With r2SCAN+rVV10 on rev-vdW-DF2 geometries, we obtain for an ordered monolayer of the phosphonic acid C10H6F17O3P (R-PO(OH)2 → RPO3H* + H*, R = 1H,1H,2H,2H-perfluorodecyl, H* on a surface anion) on clean Cu2O(111) surface (1-molecule cell, 1.61 molecules/nm²) (remark: not checked against measurements; a non-stoichiometric surface may be more stable; protons moved, so the layer isn't quite the equation's product; includes a rearrangement of the surface) a reaction energy per molecule (from the uncoated surface and the gas, negative if favourable) of -3.07 eV.
With HSE06 ΔSCF on r2SCAN geometries, we obtain for an O atom (neighbours In at 2.11 Å (which has 6 O), In at 2.17 Å (6 O), In at 2.17 Å (6 O)) in amorphous indium-gallium oxide (3:1 In:Ga) (melt-quench model no. 4, without defects) (remark: not checked against measurements; a learned potential made the glass) a core-level O 1s binding-energy shift (relative to its element's mean in the defect-free film) of -0.46 eV.
With r2SCAN+rVV10, we obtain for Ru_6 cluster supported on a MoSe2 monolayer (lowest-energy structure found, unreacted with the surface) (remark: this method missed its lab check; the program warned about an electronic state; its magnetic state differs between methods) a binding energy per atom against isolated adatoms (positive if bound) of 1.47 eV, an energy to detach one atom as an isolated adatom of 2.34 eV, an energy per atom relative to the bulk metal of 2.74 eV, a binding energy per atom against free atoms (positive if bound) of 3.93 eV and an energy to split into adsorbed clusters of 3 and 3 atoms of 4.18 eV.
With r2SCAN+rVV10, we obtain for one Ir adatom on free-standing monolayer 1H-MoS2 with one Mo replaced by Re (in its adsorbed configuration) a Bader charge of Ir of 0.14 e, a Hirshfeld moment of Ir of 0.00 μB, a net spin moment of 0 μB, a shortest Ir-S distance of 2.19 Å and a shortest Ir-Re distance of 2.65 Å.
Calculations on the reaction Si-C + NH3 → Si-NH2 + H-C of one molecule with one Si-C bond in SiBCN glass (H atomic fraction 8%, model stoichiometry Si28B24N54C8H10) (mean value for 3 representative bonds) with rev-vdW-DF2 on r2SCAN+rVV10 geometries (remark: barely checked against measurements; the glass is a bond-switching model; this glass's gap and easiest reactions may be those of defects; probably about 0.2 eV too low, to judge by coupled cluster on molecules; many such bonds gave no path; at some sites the attacked bond doesn't fully break; the search may have missed a lower form; at some sites a higher saddle may lie on the way; at some sites the H passes by way of another atom) yield a transition-state energy (relative to the free gas and the empty glass) of 4.87 eV.
With r2SCAN+rVV10, we obtain for the reaction NMe2* → NMe* + CH3* (ligand's decomposition on a metal; following HNMe2 → NMe2* + H) on clean Ru(0001) (slab model with a 1.01 nm² lateral cell) (remark: a lower path may exist) an activation barrier of 1.50 eV and a reverse barrier of 2.51 eV.
Calculations on the formation of SiH2Cl* and Cl* from SiH2Cl2* on the Co/Si-terminated CoSi(100) slab with Co preadsorbed at an areal density of 20.5 nm⁻² (slab area 1.17 × 10⁻¹⁴ cm² per cell) with optB88-vdW//rev-vdW-DF2 (remark: the same calculation in rev-vdW-DF2 missed its lab check on clean surfaces' barriers; the saddle is mainly another motion than the bond's breaking; further bonds break past the saddle) yield an energy of the transition state relative to the gas-phase reactant of -0.64 eV.
Calculations on Sb_W in free-standing monolayer 2H-WS2 with r2SCAN+rVV10 (remark: such values missed their lab check) yield a transition level above valence band (-1/-2) of 2.52 eV, a transition level below conduction band (-1/-2) of -0.55 eV and a transition level relative to the vacuum level (-1/-2) of -3.43 eV.
With DFT-r2SCAN, we obtain for a nearest-neighbor Sn_Si–H_i pair in quartz (SiO2) [P3_221, #154] (charge -1, C1 symmetry, local vibrational mode: the 2nd highest of 2, a bend or wag of H across its bond to O, in a phonon gap) (remark: its lab check passed, but had no case like this; less sure, as it changed much in a smaller cell) a harmonic wavenumber of 991 cm-1 and a harmonic wavenumber (¹⁸O in place of ¹⁶O at an O 0.99 Å from the defect's H) of 974 cm-1.
Calculations on Mo(CO)6 adsorbed on Si(100)-(2×1):OH,H (one pair per dimer, OH confined to one side of the dimer row) (1.18 nm² of surface per supercell) with transition-state theory on ωB97M-V//r2SCAN+rVV10 (remark: not checked against measurements) yield a log10 of the rate constant of molecular desorption in s⁻¹ (150 °C) of 11.3 and a log10 of the rate constant of molecular desorption in s⁻¹ (250 °C) of 12.4.
Calculations on HCHO adsorbed on β-Si3N4(0001) with 6.0 NH2 and 6.0 NH per nm² (coverage 0.67 per nm², reacted: CH4NO (with NH2 from the surface, on Si)) with r2SCAN+rVV10 (remark: not checked against measurements; other products may be lower) yield a reactive adsorption energy from the gas (negative if exothermic) of -1.31 eV.
With RPBE//rev-vdW-DF2, we obtain for the bond-breaking step O3* → O2* + O* on chlorine-precovered rhodium (111), 4.0 Cl nm⁻² (slab area 1.01 × 10⁻¹⁴ cm² per cell) (remark: an adsorbed state may be short-lived; it may split as it lands; a stray imaginary mode, so a lower structure may lie near; no saddle was found on the path) an energy of the proposed path's top above the adsorbed reactant of 0.13 eV.
With transition-state theory on ωB97M-V//r2SCAN+rVV10, we obtain for the reaction O-H* + Ru(EtCp)2 → O-Ru(EtCp)* + EtCpH (Ru(EtCp)2 = bis(ethylcyclopentadienyl)ruthenium) at a full inhibitor layer of (dimethylamino)trimethylsilane (bound by SiMe3(NMe2) + H* → SiC3H9* + C2H7N; 3.9 per nm²), less one molecule per cell, on amorphous Ta2O5 with 4.7×10¹⁴ OH/cm² (in-plane cell area 1.27 nm², pressure of the gas 10 Pa) (remark: not checked against measurements; crowded by its periodic images; one patch of a glass that a learned potential made; the slab has a lower form; with estimated vibrations) a Arrhenius activation energy of the reaction from the adsorbed state (250 °C) of 2.68 eV and a log10 of the rate constant of the reaction from the adsorbed state in s⁻¹ (250 °C) of -13.8.
Calculations on the gas-phase reaction ScCl3(NH2Me) → ScCl3 + MeNH2 with a collision-limit estimate on r2SCAN-D4//PBE0-D3(BJ) (remark: not checked against measurements) yield a log10 of an upper bound on the high-pressure rate constant in s⁻¹ (200 °C) of -0.4, a log10 of an upper bound on the high-pressure rate constant in s⁻¹ (300 °C) of 2.8 and a log10 of an upper bound on the high-pressure rate constant in s⁻¹ (400 °C) of 5.0.
Calculations on a single N-for-O substitution in a low-density model of amorphous InGaZnO4 at 4.75 g/cm³ (at an O site with original In–O bond lengths of 2.11, 2.14 and 2.26 Å) with DFT-HSE06 (remark: a learned potential made the glass; not checked against measurements, and a related check on crystals missed; one site in one model) yield a reaction energy of filling the O vacancy (negative if favourable) (from ½N2, charge 0 when empty and -1 when filled, Fermi level at the conduction band minimum) of 0.93 eV and a reaction energy of filling the O vacancy (negative if favourable) (from ½N2, charge +2 when empty and -1 when filled, Fermi level at the conduction band minimum) of -0.11 eV.
Calculations on MoO3 adsorbed on the Mo (110) facet with rev-vdW-DF2 (remark: this method missed its lab check; some starts fell apart, so it may be short-lived) yield an adsorption energy (negative if bound) of -6.17 eV and a formation energy (against Mo(s), H2O(g) and H2(g)) of -3.11 eV.
With a collision-limit estimate on ωB97M(2)//PBE0-D3(BJ), we obtain for the gas-phase reaction AlEt3(SMe2) → AlEt3 + Me2S (remark: not checked against measurements) a log10 of an upper bound on the high-pressure rate constant in s⁻¹ (200 °C) of 10.5, a log10 of an upper bound on the high-pressure rate constant in s⁻¹ (300 °C) of 11.9 and a log10 of an upper bound on the high-pressure rate constant in s⁻¹ (400 °C) of 12.8.
With ωB97M-V without VV10//ωB97X-D3(BJ), we obtain for gaseous GeH2MeCl (name: chloro(methyl)germane) a dipole moment of 2.51 D.
Calculations on the anatase polymorph of TiO2 with 1 Sc and 1 V incorporated substitutionally at Ti sites for every 16 formula units (relaxed to zero stress, lowest-energy configuration sampled, SG P1) with r2SCAN+rVV10 (remark: not checked against measurements) yield a share of O in the valence band edge of 0.98, a share of V in the conduction band edge of 0.53, a share of Ti in the conduction band edge of 0.32 and a share of O in the conduction band edge of 0.14.
Calculations on Pb_Al in wurtzite AlN (net charge -1 e) with r2SCAN + T-matrix (remark: not checked against measurements; the defect's scattering is probably a little low; a weak resonance can come from the cell's size) yield a resonant phonon-scattering frequency of 2.3 THz.
With r2SCAN+rVV10, we obtain for rock-salt Al0.67Sc0.33N with 6.25% of the cations replaced by Zn and 2.08% of the N atoms removed for charge neutrality (zero stress, one Al29Sc16Zn3N47 special quasirandom structure (SQS)) (remark: not checked against measurements) a lattice constant a of 4.232 Å.
Calculations on H2 adsorbed on chlorinated monoclinic HfO2(-111), with 2.3 terminal Cl and 6.9 bridging Cl per nm² (coverage 0.76 per nm², intact) with r2SCAN+rVV10 (remark: not checked against measurements) yield an adsorption energy (negative if bound) of -0.06 eV.
With r2SCAN-D4//ωB97X-D3(BJ), we obtain for the gas-phase ion-pair dissociation e⁻ + RhCl3 → RhCl2⁺ + Cl⁻ + e⁻ (remark: not checked against measurements; a ground state's spin is unsure) a thermochemical threshold energy at 0 K of 8.42 eV.
Calculations on ZrO2:Gd,Ta (3.12 and 3.12 cat%, respectively) in the monoclinic P21/c phase (zero stress, one Zr30GdTaO64 special quasirandom structure (SQS)) with DFT (LDA) yield a mean static permittivity (at fixed strain) of 19.7, a lowest principal static permittivity (at fixed strain) of 16.0, a middle principal static permittivity (at fixed strain) of 20.6 and a highest principal static permittivity (at fixed strain) of 22.6.